Computed values

Q: What does r2SCAN meta-GGA give for Ti2S (space group Pnnm)?
A: The shear modulus is 92 GPa and the Young's modulus (Y) is 232 GPa.

Q: What does r2SCAN meta-GGA give for Ti5TaC6 (space group C2/m)?
A: The shear modulus is 209 GPa and the Young's modulus (Y) is 501 GPa.

Q: What does r2SCAN+U give for Mn2Fe3W(PO4)6 (space group R3)?
A: The shear modulus is 56 GPa and the Young's modulus (Y) is 148 GPa.

Task: estimate the r2SCAN meta-GGA result for Ba6Au3Sb (space group P21/m).
Answer: shear modulus 10 GPa and Young's modulus (Y) 25 GPa

Q: What does r2SCAN+rVV10 give for NaRh2Sb (space group Fm-3m)?
A: The shear modulus is 48 GPa and the Young's modulus (Y) is 130 GPa.

Q: What does r2SCAN meta-GGA give for Sc5Sn (space group Cmcm)?
A: The shear modulus is 36 GPa and the Young's modulus (Y) is 91 GPa.

Task: estimate the r2SCAN meta-GGA result for Na3Sr2TaO6 (space group C2/m).
Answer: shear modulus 41 GPa and Young's modulus (Y) 102 GPa

Q: What does r2SCAN meta-GGA give for ThGa2 (space group I41/amd)?
A: The shear modulus is 69 GPa and the Young's modulus (Y) is 170 GPa.

Q: What does r2SCAN+U give for SrCo2(AsO4)2 (space group I41cd)?
A: The shear modulus is 48 GPa and the Young's modulus (Y) is 123 GPa.

Q: What does DFT (PBEsol) give for AgGa7Al8Sb16 (space group P1)?
A: The shear modulus is 19 GPa and the Young's modulus (Y) is 50 GPa.

Task: estimate the r2SCAN+rVV10 result for C6H5ON2Cl (space group P21/c).
Answer: shear modulus 7 GPa and Young's modulus (Y) 19 GPa

Task: estimate the r2SCAN+rVV10 result for BaPbSi2O6 (space group P21).
Answer: shear modulus 27 GPa and Young's modulus (Y) 67 GPa